Computed values

crystal	symmetry	case	theory	remark	Arrhenius activation energy at 300 °C of the net-transport (not tracer) diffusivity of V (along c) [eV]	log10 of the net-transport (not tracer) diffusivity of V in cm²/s at 100 °C (along c)	log10 of the net-transport (not tracer) diffusivity of V in cm²/s at 300 °C (along c)	log10 of the net-transport (not tracer) diffusivity of V in cm²/s at 400 °C (along c)
VSi2	P6222	stoichiometric crystal	RPBE + transition-state theory with r2SCAN vibrations	the same calculation in r2SCAN missed its lab check on diffusion in compounds; leaves out a mechanism that could be faster; a lower path may exist	6.44	-85.2	-54.9	-46.4